First-principles data

We ran r²SCAN+rVV10 on trigonal Tm2O2S(0001) on SiO2(101) [P41212] and found that its shortest distance across the interface is 1.62 Å and its interface dipole Δ is -2.52 eV.
We ran r²SCAN+rVV10 with HSE06 band edges on hexagonal MoSe2(0001) grown on hexagonal CdSe(0001)A and found that its hole barrier from the film into the substrate is 0.116 eV and its electron barrier from the substrate into the film is 0.0596 eV.